Formula & System & Theory & Remark & Result \\
\hline
amorphous In-Ga-Zn oxide (In:Ga:Zn = 1:3:2) & O atom (neighbours Ga at 1.85 Å (which has 4 O), Ga at 1.94 Å (4 O), Ga at 1.98 Å (4 O); 2.43 Å from the defect) at an O vacancy (charge +2; the missing O was bonded to 2 In and 1 Ga; nearest metals Ga at 2.0 Å, Ga at 2.4 Å, In at 2.4 Å, In at 3.0 Å and Ga at 3.0 Å) & r2SCAN & such values missed their lab check; a learned potential made the glass; includes a lasting rearrangement of the glass & ¹⁷O C_Q 5.01 MHz; quadrupolar asymmetry parameter η$_{Q}$ 0.15 \\
gas-phase reaction HfCp2Cl2 + HOSiH2OSiH2OH → Hf(OSiH2OSiH2OH)CpCl2 + CpH & second reactant: a molecular model of a pair of neighbouring silanols; surface modeled: silica & ωB97X-D3(BJ) & - & entropy of activation at 298 K and 1 bar (singlet pathway, from separated reactants) -211.9 J/(mol K); ZPVE term in the enthalpy barrier for the singlet channel with respect to infinitely separated reactants -9.9 kJ/mol \\
reaction Ru(CH3)Cp(CO)2(g) + CH3OH(g) → Ru(s) + CpH(g) + HCHO(g) + 2 CO(g) + CH4(g) & - & CCSD(T) with measured sublimation enthalpies & - & reaction enthalpy at 298 K 1.37 eV \\
bare TiN(100) versus amorphous SiO2 with 4.1 OH per nm² & initial uptake of bis(tert-butylimido)bis(dimethylamido)molybdenum after the inhibitor (dimethylamino)trimethylsilane (100 Pa; a layer with a one-molecule gap in each cell wherever it stays), precursor at 10 Pa & transition-state theory on r2SCAN+rVV10 (no better than guessing on published processes) & this method missed its lab check on sticking probabilities; first steps on ideal surfaces, not a film's selectivity; one patch of a glass that a learned potential made; the slab has a lower form; this approach missed its lab check on selectivity; uptake on SiO2 is rough; uptake on TiN(100) may be too high & log10(rate on TiN(100) / rate on SiO$_{2}$) at 150 °C 2.8; log10(rate on TiN(100) / rate on SiO$_{2}$) at 250 °C 3.9 \\